- SmPdGe in Pnma, (201) surface: DFT (r2SCAN) surface energy per unit area 1.25 J m-2
- ErZnAsO(101) surface in P4/nmm: r2SCAN+rVV10 surface energy per unit area 1.19 J m-2
- GaAlN2(010) surface in Pna21: DFT (r2SCAN) surface energy per unit area 2.24 J m-2
- Er4Ni3Ir(001) surface in Pmm2, no spin: DFT (r2SCAN) surface energy per unit area 1.03 J m-2
- Sr3CrS5(0001) surface in P63/mcm: DFT (r2SCAN) (remark: perhaps lowered by a distortion) surface energy per unit area 0.64 J m-2
- DyFe5B2(001) surface in Immm: DFT (r2SCAN) surface energy per unit area 2.35 J m-2
- orthorhombic magnesium silicon nitride(210) surface: r2SCAN+rVV10 (remark: may be polar) surface energy per unit area 2.52 J m-2
- trimanganese tellurate (Mn3TeO6) in R-3, (0001) slab: DFT (r2SCAN) surface energy per unit area 0.74 J m-2
- Y3PdO(041) surface in Cmcm: DFT (r2SCAN) surface energy per unit area 1.06 J m-2
- Zr6ZnIn5(100) surface in Cmmm: DFT (r2SCAN) surface energy per unit area 1.36 J m-2
- Ge3Si13(111) surface in P1: DFT (r2SCAN) (remark: may be polar) surface energy per unit area 1.51 J m-2
- silver metasilicate (Ag2SiO3) in P212121, (011) slab: DFT-PBEsol surface energy per unit area 0.61 J m-2
- Pm2Ag(103) surface in P4/mmm: DFT (r2SCAN) surface energy per unit area 0.92 J m-2
- barium cuprate (BaCuO2) in Cmcm, (010) slab: DFT (r2SCAN) surface energy per unit area 0.54 J m-2
- Sb(N3)Cl4(100) surface in P21/c: r2SCAN+rVV10 surface energy per unit area 0.09 J m-2
- Rb2DyP5O15(11-1) surface in Cc: DFT (r2SCAN) surface energy per unit area 0.59 J m-2